Simulation summary

At the r²SCAN+rVV10 level, the etch step *Si + *NH2 + HF(g) → *Si-F + NH3(g) (HF turning NH2 into NH3; once the site has reacted with 2 HF) on bare β-Si3N4(0001) slab (1.50 nm² surface cell) (remark: other bonds change too; the surface is metastable, as it has a lower form) shows a zero-point energy correction to the reaction energy from separated reactants to separated products of -0.01 eV.
At the RPBE + a wind-force scattering model level, the jump of one host Pd atom into a neighboring Pd vacancy in Pd2Al3 (P-3m1) (2.93 Å jump with fractional vector 0.33, 0.67, -0.31) (remark: the same calculation in r2SCAN missed its lab check; its sign is often wrong in transition metals) shows an electron-wind coefficient K = Z*_wind ρ for current along the jump (negative for a push along the electron flow) of -273 micro-ohm cm.
At the r²SCAN level, a Pt atom (bonded to 9 Pt at 2.66 to 2.87 Å; in the electrode's outer plane) in a stack of monoclinic HfO2(010) between Pt(111) electrodes (remark: one small model of the interface) shows a q_Bader(Pt) in the ground state of -0.06 e.
At the HSE06//r²SCAN+rVV10 level, the reaction O(g) → O(surface) on initially clean diamond(100)-(2×1) with symmetric dimers after adsorption of 15.8 O atoms per nm² (1.01 nm² surface cell) (remark: r2SCAN+rVV10 missed its lab check on metals; a rebuilt layer, which a real surface needn't reach; r2SCAN+rVV10's magnetism here may be an artefact) shows an average reaction energy from zero to this coverage of -5.57 eV.